Simulation summary

- Ta3W2Mo3 (Pmmm), +2% biaxial strain in the (001) plane: revTPSS (remark: doubtful) refractive index at 589 nm 3.497, extinction coefficient at 589 nm 3.300
- Sr2FeZnO6 (Fm-3m): PBEsol (remark: doubtful: two programs disagree under PBEsol) refractive index at 589 nm 2.873
- V2ReAl (P42/mmc, no. 131): r2SCAN (remark: doubtful: two programs disagree under PBEsol) refractive index at 589 nm 4.201, extinction coefficient at 589 nm 3.552, extinction coefficient at 193 nm 2.205
- BiMoN3 (Ama2): r2SCAN (remark: doubtful: two programs disagree under PBEsol) refractive index at 589 nm 4.130
- W5Mo7 (P2/m, no. 10), under biaxial strain of +2% in the (001) plane, other dimensions fixed: PBEsol (remark: doubtful) refractive index at 589 nm 4.200
- LaTeO (Cmce, no. 64): r2SCAN (remark: doubtful) refractive index at 589 nm 3.179, extinction coefficient at 589 nm 1.660
- Cd2Sn2STe3 (P4mm, no. 99): LAK (remark: doubtful) refractive index at 589 nm 3.863, extinction coefficient at 589 nm 1.915
- Ta3W5 (R32, no. 155): r2SCAN (remark: doubtful: two programs disagree under PBEsol) refractive index at 589 nm 3.905, extinction coefficient at 589 nm 4.103